formula; system; method; remark; result
aqueous peracetic acid with HF oxidizing the Ge-Ge bond of the germanium model cluster Ge(GeH3)3-GeH3; one-step oxidation mechanism, with 3 additional explicit waters, etchant as a preformed complex at 1 M; ωB97M-V/SMD//B3LYP-D4; "this method missed its lab check; the change with temperature is unreliable; B3LYP-D4 and ωB97M-V disagree, so the saddle may be misplaced; probably too high, as this functional overestimates saddles with a long O-O bond; ωB97M-V's barriers for Ge and SiGe are far above those from measured etch rates"; "Gibbs energy barrier at 80 °C (largest rise from the reactants or any minimum reached first) 161.1 kJ/mol; log10 of the Eyring rate per bond in s⁻¹ (80 °C, 1 mol/L of preassociated etchant) -11.0"
breaking of the Zr-O bond by aqueous F⁻ in zirconium silicate modeled as the cluster ZrF3-OSi(OH)3; 3 additional explicit water molecules, 1 M etchant, pathway in which the metal first binds the incoming group; ωB97M-V/SMD//B3LYP-D4; "this method missed its lab check; the change with temperature is unreliable; rough, as its top isn't a saddle; the metal has fewer neighbors than in many solids, so may react far more easily than its film; the metal may hold too few waters; ωB97M-V's barriers on metals are below measured ones; forms with a further bridge, which can be much lower, were left out"; "Gibbs energy barrier at 80 °C (largest rise from the reactants or any minimum reached first) 52.7 kJ/mol; log10 of the Eyring rate per bond in s⁻¹ (80 °C, 1 mol/L of etchant) 5.1"